| Compound | Symmetry | Method | Result |
|---|---|---|---|
| Cr6AgSe8 | R-3 | HSE03+SOC | density of states within about 0.4 eV of the Fermi level 0.380 states/eV per atom |
| orthorhombic HgMg2Te4Zn | Pmm2, orthorhombic | PET-MAD-S 1.6 (machine-learned potential) | volume 32.7 Å³/atom |
| monoclinic Ba2BrCINP | Pm, monoclinic | MACE-MPA-0 (machine-learned potential) | energy of formation -1.24 eV/atom |
| YCo2B2 | Fddd | GGA-PBEsol | lowest optical phonon at the zone centre (negative if imaginary) 118.0 cm⁻¹ |